AsCdSeTl (R3m)
functional: GGA-PBEsol
volume: 29.3 A^3/atom

V9TiRe2 (Cmmm)
functional: r2SCAN meta-GGA
longitudinal wave speed cL in a polycrystal: 5.669 km/s
aggregate shear-wave velocity VS: 2.423 km/s
θD from elastic constants: 341.3 K